Calculated properties

[GGA-PBE] orthorhombic GeSiO₄ (space group C222₁), (1 1 0) surface plane, 15.2 Å thick: surface energy = 0.9 J/m²
[r²SCAN] tetragonal CuO (space group P4₂/mmc), (1 0 1) surface plane, 15.1 Å thick: surface energy = 0.8 J/m²
[GGA-PBE] tetragonal NbTaC₂ (space group P4/mmm), (1 1 0) surface plane, 11.1 Å thick: surface energy = 1.6 J/m²
[GGA-PBE] trigonal Ag₂GaAlO₄ (space group P3̄m1), (112̄0) surface plane, 6.0 Å thick: surface energy = 0.8 J/m²
[GGA-PBEsol] zinc blende InBi, (1 1 0) surface plane, 7.3 Å thick (remark: doubtful: it includes the strain energy of another functional's geometry): surface energy = 0.3 J/m²
[PET-OMAD-S (machine-learned potential)] β-WP₂, (0 1 0) surface plane, 5.6 Å thick: surface energy = 1.3 J/m²
[PET-MAD-S 1.6 (machine-learned potential)] tetragonal HfZrCu (space group I4mm), (1 0 0) surface plane, 6.3 Å thick: surface energy = 2.1 J/m²
[r²SCAN] rhombohedral PdIr (space group R3̄m), (101̄1) surface plane, 7.1 Å thick (remark: doubtful: it includes the strain energy of another functional's geometry): surface energy = 2.1 J/m²
[GGA-PBE] hexagonal ZrMoN₂ (space group P6̄m2), (112̄0) surface plane, 9.0 Å thick: surface energy = 1.4 J/m²
[GGA-PBE] monoclinic In₂GaAl₂As₅ (space group Cm), (0 1 0) surface plane, 8.4 Å thick: surface energy = 0.5 J/m²
[r²SCAN+rVV10] ThSb (space group Fm-3m), (001) surface, 18.9 Å film: surface energy = 0.8 J/m²
[PBEsol+D3(BJ)] cubic Mg₂Sn, (1 1 1) surface plane, 7.8 Å thick (remark: doubtful: it includes the strain energy of another functional's geometry): surface energy = 0.7 J/m²
[DFT-LDA] monoclinic HfTiSiGe (space group Pm), (0 1 0) surface plane, 16.5 Å thick (remark: doubtful: it includes the strain energy of another functional's geometry): surface energy = 2.0 J/m²
[r²SCAN+D4] rhombohedral Al₂S₃ (space group R3̄c), (101̄1) surface plane, 5.0 Å thick (remark: doubtful: it includes the strain energy of another functional's geometry): surface energy = 0.6 J/m²
[PET-OMat-S (machine-learned potential)] monoclinic InGaPAs (space group Pm), (0 1 0) surface plane, 18.3 Å thick: surface energy = 0.5 J/m²
[PET-OMat-S (machine-learned potential)] C1b NiMnSb, (1 1 0) surface plane, 10.3 Å thick: surface energy = 1.2 J/m²